Computed values

When GaAlO3 in R3c (-2% biaxial strain in the (0001) plane) is calculated with PBE (remark: doubtful), the out-of-plane strain normal to (0001) is 1.214 %. When Cd2SeTe in R3m (-1% biaxial strain in the (0001) plane) is calculated with PBE, the out-of-plane strain normal to (0001) is 0.797 %. When rhombohedral Zn2SnGeO6 in R3, rhombohedral (+1.5% (0001) biaxial strain) is calculated with PBE, the out-of-plane strain normal to (0001) is -1.216 %. When hexagonal W3AlC2 in P6_3/mmc, hexagonal (+1.5% (0001) biaxial strain) is calculated with LDA, the out-of-plane strain normal to (0001) is -1.361 %. We ran PBEsol on Ti3C2Ge MAX phase (+1.6% (0001) biaxial strain) and found that its out-of-plane strain normal to (0001) is -0.914 %. We ran PBE on InGaAl2O6 in R3 (+2% biaxial strain in the (0001) plane) and found that its out-of-plane strain normal to (0001) is -1.270 %. When trigonal Zr4Al2CN in P-3m1, trigonal (+1.2% (0001) biaxial strain) is calculated with PBEsol, the out-of-plane strain normal to (0001) is -0.864 %. When LiNbO3-type manganese titanate (-3% (0001) biaxial strain) is calculated with r2SCAN, the out-of-plane strain normal to (0001) is 3.032 %. We ran PBEsol on MgCd2ZnO4 in P3m1 (-1.5% biaxial strain in the (0001) plane) and found that its out-of-plane strain normal to (0001) is 1.448 %. When trigonal W4Se3Te5 in P3m1, trigonal (-0.8% (0001) biaxial strain) is calculated with rev-vdW-DF2, the out-of-plane strain normal to (0001) is 0.371 %. We ran PBEsol on Pt3NiAl4 in R3 (+2.4% biaxial strain in the (0001) plane) and found that its out-of-plane strain normal to (0001) is -2.064 %. We ran PBEsol on rhombohedral Pb4S3Se in R-3m, rhombohedral (-3% (0001) biaxial strain) and found that its out-of-plane strain normal to (0001) is 3.237 %. We ran PBEsol on rhombohedral Ti2Zr2MoC5 in R3m, rhombohedral (-1.5% (0001) biaxial strain) and found that its out-of-plane strain normal to (0001) is 0.953 %. We ran PBE+D3(BJ) on trigonal MoSSe in P-3m1, trigonal (-1.5% (0001) biaxial strain) and found that its out-of-plane strain normal to (0001) is 0.591 %. We ran PBEsol on trigonal Zn2SSe in P3m1, trigonal (+3% (0001) biaxial strain) and found that its out-of-plane strain normal to (0001) is -1.848 %. When trigonal InGaNSb in P3m1, trigonal (+1% (0001) biaxial strain) is calculated with PBEsol, the out-of-plane strain normal to (0001) is -0.700 %.